tetragonal TlS in I4/mcm, at 4 GPa by HSEsol → calculated min. direct gap 1.166 eV; vs experiment: TlS (α-NaFeO2 type, R-3m) at ambient pressure: optical gap = 1.0 eV (normal conditions, approximate, optical absorption)
ordered AlP0.2As0.8 in R3m, rhombohedral by GFN1-xTB (tight binding) → G_H 29.46 GPa, Young's modulus (Voigt–Reuss–Hill average) 77.18 GPa, elastic tensor component C11 114.7 GPa, elastic tensor component C12 48.30 GPa, elastic tensor component C13 40.20 GPa, elastic tensor component C33 122.5 GPa
Sc2InAlN4 in C2/m, +1.6% uniaxial strain along [100] by PET-OMat-S (machine-learned potential) → atomic volume 11.3 A^3/atom
Na2AgCuO4 in Amm2, orthorhombic by PBE → enthalpy of formation -0.83 eV atom⁻¹